DFT results

Calculations on a gold-on-platinum substitution (next to 8 Pt and 4 V) in tetragonal VCrPt6 in P4/mmm (1 in 24) with DFT (r2SCAN) yield a density of states within about 0.4 eV of the Fermi level of 0.905 states/eV per atom, a spin polarisation near the Fermi level of 52.14 %, a net spin moment of the cell of 17.71 μB and a largest spin moment on one atom of 3.355 μB. With DFT (PBEsol), we obtain for Ag substituting for Rh (site 1 of 3) in La2Rh4Ge3Si in P-4m2 (1 in 16) a density of states within about 0.4 eV of the Fermi level of 0.635 states/eV per atom.